crystal & space group & system & method & remark & result \\
\hline
Ga2Al3N5 & Imm2 & - & PET-OMat-S (machine-learned potential) & - & cell volume per atom 11.1 A^3/atom \\
cubic TiRuFeGe & F$\bar{4}$3m, #216 & (110) face, 10.4 Å slab & r²SCAN+rVV10 & doubtful: the cells may be in different spin or electronic states, so their differences needn't come from the stated change & E$_{vac}$ − E$_{F}$ 4.40 eV \\